DFT results

When SiSn (space group Cm) (+2% biaxial strain in the (001) plane) is calculated with MACE-MPA-0+D3(BJ) (machine-learned potential), the E(ε) − E(0) is 5.442 meV atom⁻¹ and the average in-plane stress (tensile positive) is 1.613 GPa. When ZrAl2Sn (space group Pmm2) is calculated with GGA-PBE, the average DOS within approximately ±0.2 eV of the Fermi level is 0.415 states/eV per atom.